DFT results

Al₀.₇₅Sc₀.₂₅N (wurtzite), Lu content 8.33% of cation sites (zero external stress, random alloy modelled by one Al₃₂Sc₁₂Lu₄N₄₈ SQS, no domain walls) was studied in DFT (LDA) (remark: the same calculation in r2SCAN+rVV10 missed its lab check), where its d33 equals 26.0 pm/V, its d31 equals -9.6 pm/V, its d15 equals -2.9 pm/V and its effective piezoelectric coefficient d33,f of a clamped film along c equals 13.10 pm/V. Within DFT (LDA), wurtzite AlN with B on 16.7% of the cation sites (stress-free, one quasi-random Al40B8N48 cell, single domain) (remark: the same calculation in r2SCAN+rVV10 missed its lab check) is found to have a d33 of 4.9 pm/V, a d31 of -2.0 pm/V, a d15 of -1.9 pm/V and an effective piezoelectric coefficient d33,f of a clamped film along c of 3.64 pm/V. wurtzite Al0.75Sc0.25N with Y on 4.17% of the cation sites (stress-free, one quasi-random Al34Sc12Y2N48 cell, single domain) was studied in DFT (LDA) (remark: the same calculation in r2SCAN+rVV10 missed its lab check), where its d33 equals 20.7 pm/V, its d31 equals -7.7 pm/V, its d15 equals -3.3 pm/V and its effective piezoelectric coefficient d33,f of a clamped film along c equals 11.24 pm/V. ZrO₂ (polar orthorhombic, No. 29) doped with Y and Ta on 3.12% and 3.12% of the cation sites respectively (stress-free, one Zr₃₀YTaO₆₄ SQS, monodomain, 1 = long axis, 3 = polarization direction with fluorite as the nonpolar reference) was studied in r²SCAN+rVV10 (remark: not checked against measurements), where its d33 equals -2.7 pm/V, its d31 equals -2.8 pm/V, its d32 equals -3.0 pm/V, its d15 equals -2.9 pm/V, its d24 equals 8.5 pm/V and its effective piezoelectric coefficient d33,f of a clamped film along c equals -4.58 pm/V.